hybrid DFT (HSE06) gives a (001)-oriented IrV₃O₉ surface in C2/c, no. 15 (top layer half a plane of IrO, then O, from the bulk band edges) an ionization potential (IP) of 6.6 eV. r2SCAN with HSE06 band edges gives a Bi-site vacancy in Sr₂Bi₂O₂S₃ in C2/m, no. 12 (remark: further charges may be stable) a number of unpaired electrons (q = +3) of 0.00, a number of unpaired electrons (q = +1) of 0.00, a number of unpaired electrons (q = -2) of 1 and a number of unpaired electrons (q = -3) of 0.00. r2SCAN with HSE06 band edges predicts that Ga3AlN4 in P-43m has a p-type pinning level above the valence band edge of 0.18 eV and an n-type doping limit below the CBM of -1.17 eV. hybrid DFT (HSE06) predicts that a Si-for-vanadium substitution in aluminum orthovanadate in P1̄, no. 2 (Wyckoff site 2i, x = 0.2, y = 0.1, z = 0.84) (remark: further charges may be stable) has a (+/0) donor level above the valence band of 0.55 eV, a (+/0) donor level below the conduction band of 4.16 eV, a (0/-) acceptor level above the valence band of 1.28 eV and a (0/-) acceptor level below the conduction band of 3.44 eV. DFT (r2SCAN) gives a (201)-oriented Y₃HfAs₄ surface in Cmmm, no. 65 (top layer Y₃HfAs₄, then Y₃HfAs₄) an electron work function of 3.5 eV. hybrid DFT (HSE06) gives a Cr-for-Al substitution in aluminium nitride in P4₂/mnm, no. 136 a (2+/+) double donor level above the valence band of 0.05 eV, a (2+/+) double donor level below the conduction band of 5.15 eV, a (+/0) donor level above the valence band of 2.43 eV, a (+/0) donor level below the conduction band of 2.78 eV, a (0/-) acceptor level above the valence band of 3.70 eV and a (0/-) acceptor level below the conduction band of 1.51 eV. hybrid DFT (HSE06) gives a (001)-oriented LiNO₃·3H₂O surface in Cmcm, no. 63 (top layer half a plane of Li, then O, from the bulk band edges) a conduction band minimum below the vacuum level of 2.5 eV. r2SCAN+rVV10 predicts that a neutral Se-site vacancy in ordered WSe₀.₅S₁.₅ in P6̄m2, no. 187 (selenium-rich environment) has a defect formation energy (no ionic relaxation) of 2.87 eV and a change in total magnetic moment of 0.0 μ_B. hybrid DFT (HSE06) predicts that a (101)-oriented barium diazide surface in P2₁/m, no. 11 (top layer 2 N, then N, from the bulk band edges) has a conduction band minimum below the vacuum level of 2.3 eV. r2SCAN+rVV10 predicts that a (100)-oriented rock-salt mercuric telluride surface (top layer HgTe, then HgTe) has a directionally averaged tensile surface stress of 1.3 N/m. hybrid DFT (HSE06) predicts that interstitial H neighboring an O-for-N substitution in β-trisilicon tetranitride in P6₃/m, no. 176 (remark: the host may rearrange around O_N–H_i(-4); some electrons of O_N–H_i(-4) may be the host's own; O_N–H_i(-4) may not be converged; the host may rearrange around O_N(-3); some electrons of O_N(-3) may be the host's own) has an E_b (positive if bound) for (O_{N}-Hᵢ)⁴⁻ from O_{N}³⁻ + Hᵢ⁻ of -0.63 eV. DFT (r2SCAN) gives the (100) surface of Li4TaO5 in I4/m (ending in Li over O and, on the other side, ending in LiO over TaO) an average surface formation energy of 0.62 J m⁻² and an average isotropic surface stress (positive = tensile) of 0.5 N/m. r2SCAN with HSE06 band edges gives a Zr-for-Y substitution in monoclinic yttrium(III) oxide (Wyckoff site 4i, x = 0.47, y = 0, z = 0.19) (remark: further charges may be stable) a PL FWHM (300 K, hole capture, initial charge 0) of 0.68 eV. DFT (r2SCAN) predicts that a (010)-oriented ZnBeSe₂ surface in Cm, no. 8 (top layer ZnBeSe₂, then ZnBeSe₂) has an unoccupied surface-state position below the conduction band edge of 0.23 eV and a directionally averaged tensile surface stress of 0.4 N/m. DFT (r2SCAN) predicts that the (101) surface of MgTa2O6 in P42/mnm (ending in O over half a plane of Mg and O) has a calculated band gap at the surface of 3.40 eV. hybrid DFT (HSE06) predicts that interstitial O neighboring interstitial C in diamond cubic elemental silicon in Fd3̄m, no. 227 has a magnetic moment (q = +1) of 1 μ_B and a magnetic moment (q = 0) of 0 μ_B. r2SCAN+U gives MgV₆O₁₅ in Cm, no. 8 a first-neighbor distance r(V–O) of 1.56 Å and a first-neighbor distance r(Mg–O) of 1.97 Å. r2SCAN+rVV10 with HSE06 band edges gives antisite Se on the In sublattice in In₂Se₂S in C2/m, no. 12 (4i site at (0.12, 0, 0.44), under the growth conditions most favorable for the defect) (remark: The perfect crystal gains by a distortion that a defect or a carrier set off in another calculation, so it is probably unstable at 0 K, and these numbers are for the undistorted form) a formation energy E_f of the defect with charge +1 for a Fermi level at the top of the valence band of -0.02 eV, a formation energy E_f of the defect with charge 0 for a Fermi level at the top of the valence band of 0.96 eV and a formation energy E_f of the defect with charge -1 for a Fermi level at the top of the valence band of 2.13 eV. DFT (r2SCAN) gives a Ga-site vacancy neighboring a N-for-O substitution in indium gallium zinc oxide in P2/m, no. 10 (modeled as an ordered alloy) (remark: the host may rearrange around N_O–v_Ga(+2); the host may rearrange around N_O(+2); the host may rearrange around v_Ga(0); v_Ga can rearrange into a lower defect) an E_b (positive if bound) for (N_{O}-V_{Ga})²⁺ from N_{O}²⁺ + V_{Ga}⁰ of 5.98 eV. r2SCAN with HSE06 band edges gives Cu vacancy in chalcopyrite CuAlSe2 in I-42d a (0/-) acceptor level above the valence band of 0.11 eV and a (0/-) acceptor level below the conduction band of 2.17 eV. r2SCAN with HSE06 band edges gives F on O's site in wolframite-type ScTaO4 in P2/c (site 4g at 0.24 0.12 0.59) a (+/0) donor level above the valence band of 4.67 eV and a (+/0) donor level below the conduction band of 1.13 eV. DFT (r2SCAN) predicts that a neutral Ru-site vacancy in B2 VRu in Pm3̄m, no. 221 (ruthenium-rich environment) has a formation energy E_f of 1.8 eV. r2SCAN+U gives the (101) surface of Sr3Fe2O5 in Immm (ending in half a plane of O over FeO, O and Sr, from the bulk band edges) an ionization potential (IP) of 4.2 eV. hybrid DFT (HSE06) gives a C-for-O substitution in polar orthorhombic zirconium oxide (crystallographic site 4a located at 0.13, 0.43, 0.36) (remark: further charges may be stable) a (4+/3+) transition level above the valence band of 2.54 eV, a (4+/3+) transition level below the conduction band of 2.96 eV, a (3+/2+) triple donor level above the valence band of 2.71 eV, a (3+/2+) triple donor level below the conduction band of 2.79 eV, a (2+/0) transition level above the valence band of 3.05 eV and a (2+/0) transition level below the conduction band of 2.46 eV. hybrid DFT (HSE06) gives a random substitutional alloy of W₀.₆₁₉Mo₀.₃₈₁S₂ in P6₃/mmc, no. 194 a calculated band-gap energy of 1.5 eV. r2SCAN with HSE06 band edges predicts that interstitial Co in ordered PbZr₀.₅Ti₀.₅O₃ in R3m, no. 160 (in the growth regime where the defect forms most readily) (remark: further charges may be stable) has a defect formation enthalpy with the Fermi energy at midgap of 1.10 eV. DFT (r2SCAN) predicts that a neutral C-site vacancy in V₃SiC in Cmcm, no. 63 (carbon-rich environment) has a formation energy E_f of 1.7 eV. r2SCAN+rVV10 predicts that a (010)-oriented C₆H₆CuN₅ surface in Pmmn, no. 59 (top layer 2 H (out of NH₂), then C, H, C, N (out of NH₂), CuC₂N₃, NH₂, C, C, H, H, C, C and NH₂, from the bulk band edges) has an ionization potential (IP) of 3.4 eV. DFT (r2SCAN) predicts that the (100) surface of Y2ZnO4 in C2/m (ending in O over O and Y, from the bulk band edges) has a conduction band minimum below the vacuum level of 2.9 eV. DFT (r2SCAN) gives a (0001)-oriented SmRu₂ surface in P6₃/mmc, no. 194 (top layer half a plane of Ru, then Sm) an electron work function of 2.5 eV. hybrid DFT (HSE06) gives a N-for-O substitution neighboring a Ga-for-Sn substitution in rutile stannic oxide in P4₂/mnm, no. 136 (remark: Ga_Sn–N_O(+3) has rearranged away from the named sites) a (3+/-) transition level above the valence band of 1.72 eV and a (3+/-) transition level below the conduction band of 1.12 eV. DFT (r2SCAN) predicts that a (111)-oriented HP2-silicon(IV) sulfide surface (top layer S, then Si and 4 S) has an occupied surface-state energy referenced to the valence band top of 0.34 eV and a directionally averaged tensile surface stress of 0.0 N/m.